Calculated properties

| Compound | Space group | Theory | ΔE_f [eV/atom] |
|---|---|---|---|
| monoclinic LuNiIrB | C2, No. 5 | PBE | -0.7 |
| Li4H3 | P-3m1 | rev-vdW-DF2 | -0.3 |